DFT results

When the reaction AsH3(g) + H* → AsH2* + H2(g) (exchange with a surface group; the two bonds swap partners) at a surface Ge atom on H-passivated Ge(110) (cell cross-section 1.36 nm² parallel to the surface) is calculated with r2SCAN+rVV10, the TS distance between the As and Ge atoms that become bonded is 3.00 Å, the d(H–H) at the TS (bond formed) is 0.90 Å, the transition-state interatomic distance of the As–H bond broken in the reaction is 1.87 Å, the transition-state interatomic distance of the Ge–H bond broken in the reaction is 1.92 Å and the lower bound on ν_imag at the transition state is 765 1/cm.

We ran r2SCAN+rVV10 on the reaction AsH3(g) → AsH2* + H* (dissociative adsorption; AsH2 goes to the Ge atom and H to the Sn atom) at the two atoms of one dimer (bare Ge and bare Sn) on clean Ge(001)-2×1 (2.56 nm² cell) and found that its TS distance between the As and Ge atoms that become bonded is 2.47 Å, its TS distance between the H and Sn atoms that become bonded is 2.10 Å, its transition-state interatomic distance of the As–H bond broken in the reaction is 1.76 Å and its lower bound on ν_imag at the transition state is 806 1/cm.